At the r²SCAN level, the (110) surface plane of InSn3Se4 (P4/mmm) (5.9 Å thick film) shows a density of states within about 0.2 eV of the Fermi level of 0.156 states/eV per atom.

At the MS1 level, a film, in (100) orientation, of MgLaY (~8 Å thick) shows a density of states within about 0.2 eV of the Fermi level of 1.238 states/eV per atom.

At the HSE06 level, the (010) surface plane of TiRuSi (Pnma) (3.9 Å thick film) shows a density of states within about 0.2 eV of the Fermi level of 0.523 states/eV per atom.

At the r²SCAN+rVV10 level, the (110) surface plane of Y2IrNi (Amm2) (8.4 Å thick film) shows a density of states within about 0.2 eV of the Fermi level of 0.495 states/eV per atom.

According to r²SCAN, Ti6BP2 (P-62m) has a density of states within about 0.2 eV of the Fermi level of 0.329 states/eV per atom.

According to MS0, Hf4ZnAlN2 (P-6m2) has a density of states within about 0.2 eV of the Fermi level of 0.283 states/eV per atom.

According to LDA, ScNiCu (Cmcm) has a density of states within about 0.2 eV of the Fermi level of 0.713 states/eV per atom.

According to mBEEF, Ta2W (Cmcm) has a density of states within about 0.2 eV of the Fermi level of 0.843 states/eV per atom.

According to r²SCAN, the (100) surface of U2Pt2In (P42/mnm) (3.7 Å film) has a density of states within about 0.2 eV of the Fermi level of 1.131 states/eV per atom, a spin polarisation near the Fermi level of 30.87 % and a largest spin moment on one atom of 2.439 μB.

According to vdW-DF-cx, the (100) surface plane of LaRhNiSi2 (P4/nmm) (6.1 Å thick film) has a density of states within about 0.2 eV of the Fermi level of 0.953 states/eV per atom.

According to r²SCAN, the (110) surface plane of TiRuRhZn (F-43m) (8.5 Å thick film) has a density of states within about 0.2 eV of the Fermi level of 0.557 states/eV per atom.

According to rVV10, a 2D form of Ta2WMo2S10 (Cm) (1L nanosheet) has a density of states within about 0.2 eV of the Fermi level of 0.380 states/eV per atom.

At the GGA-PBEsol level, Ti4TaAl5 (P4/mmm) shows a density of states within about 0.2 eV of the Fermi level of 0.812 states/eV per atom.

According to optB88-vdW, the (100) surface of Mg4CuZn (I422) (6.5 Å film) (remark: doubtful) has a density of states within about 0.2 eV of the Fermi level of 0.402 states/eV per atom.

At the WC level, the (100) surface plane of disilicon carbide (I-4m2) (9.7 Å thick film) shows a density of states within about 0.2 eV of the Fermi level of 0.153 states/eV per atom.

At the GGA-PBEsol level, the (100) surface plane of Co3Ni (I4/mmm) (3.5 Å thick film) shows a density of states within about 0.2 eV of the Fermi level of 1.224 states/eV per atom and a largest spin moment on one atom of 1.854 μB.